PBE+D3(BJ) run on ordered SnS1.5Se0.5 (space group P3m1) finished: volume = 23.3 Å³/atom
HSE06@PBE run on Mo4S3Se3Te2 (space group Pm) finished: calculated smallest direct gap = 1.426 eV
r²SCAN run on greenockite (cadmium sulfide), under an applied pressure of 4 GPa finished: calculated band gap = 1.74 eV [expt.: CdS (hexagonal, P63mc) at ambient pressure: band gap 2.42 eV]
PBE+D3(BJ) run on Zn3Bi2S2Cl8 (space group C2/m) finished: hole mass (harmonic mean over directions) = 1.548 m_e
MACE-MPA-0 (machine-learned potential) run on AlGa3O6 (space group Cm) finished: volume = 10.7 Å³/atom
DFT-LDA run on rock-salt ErSb (space group Fm-3m), -2% biaxial strain in the (111) plane finished: magnetic moment = 1.31 μB/atom
MACE-MPA-0 (machine-learned potential) run on Cd3STe2 (space group I4/mmm) finished: volume = 27.0 Å³/atom
CHGNet 0.3.0 (machine-learned potential) run on SrCdO2 (space group P4/mmm), constrained to the SrFeO2 lattice finished: elastic constant C44 = 24.83 GPa, Poisson's ratio (Hill average) = 0.342, longitudinal speed of sound in a polycrystal = 5.688 km/s, transverse speed of sound in a polycrystal = 2.789 km/s, elastic Debye temperature = 383.2 K
GGA-PBE run on W2Nb2Se7Te (space group Pm), (001)-plane biaxial strain: -3% (remark: doubtful: the cell's symmetry or starting geometry may have kept it from a lower structure) finished: density of states within about 0.4 eV of the Fermi level = 0.494 states/eV per atom
vdW-DF-C09 run on Mo2Fe (space group Fmmm), under uniaxial strain of +1% in the [001] direction finished: magnetic moment = 0.70 μB/atom
PBE+U run on LiV8O13 (space group P1) finished: largest spin moment on one atom = 1.930 μB
HSE06@PBE run on K5AuAs2 (space group P63/mmc), (10-10)-plane biaxial strain: +0.8% finished: calculated band gap = 0.97 eV
GGA-PBE run on Ta2NbVO10 (space group Pm), (100)-plane biaxial strain: +1% finished: volume = 14.0 Å³/atom
GGA-PBE run on K2NaWF6 (space group Fm-3m) finished: density of states within about 0.2 eV of the Fermi level = 1.641 states/eV per atom
DFT-LDA run on α-GeTe (space group R3m) finished: calculated band gap = 0.36 eV [expt.: optical gap 0.5 eV]
GGA-PBE run on ordered Zr0.5Ti0.5O2 (space group P2/c), (010)-plane biaxial strain: -1% finished: electron effective mass = 0.72 m_e